DFT results

When a surface Al atom (bonded to 3 O, and to Cl of the adsorbate; 0.6 Å above the adsorbate-free surface's top heavy atom; one of 2 alike) beside reacted SiH2Cl2 (split into SiH2 (on O) and 2 × Cl (on Al)) on clean (0001)-oriented α-Al2O3 surface (areal coverage of 0.73 per square nanometer) is calculated with r²SCAN+rVV10 (remark: other products may be lower), the shortest Al–O bond length is 1.73 Å, the Al-O bond length (max) is 1.91 Å and the surface–adsorbate Al–Cl bond length is 2.13 Å.